Within r2SCAN + SOC, Y3Ag3TiS8 (R-3m) (remark: The undoped crystal's own electrons and holes change the coefficient by 10 μV/K or more up to 10¹⁹ per cm³ at 900 K, and the second set's often at heavier doping and lower temperature too. Those values hang on the gap, and on giving electrons and holes the same relaxation time. r2SCAN usually makes a gap too narrow. HSE06 gives these bands a gap of 1.70 eV) is found to have a undoped Seebeck coefficient (600 K) of 558 μV/K and a undoped Seebeck coefficient (900 K) of 435 μV/K.

SrMg2(PO4)2 (P-3) was studied in r²SCAN, where its static permittivity equals 7.

LaHfSbO6 (P312) (at 600 K) was studied in r²SCAN, where its cubic forces at classical thermal displacements percent of harmonic equals 21, its four phonon percent of heat carrying phonons scattering equals 8 and its tunnelling percent of conductivity equals 11.

Within r2SCAN+rVV10 and r2SCAN, Al2GeTe (I-42d) (remark: signs depend on the cell's orientation) is found to have a piezoelectric stress coefficient (e14) of 0.18 C/m² and a piezoelectric stress coefficient (e36) of 0.19 C/m².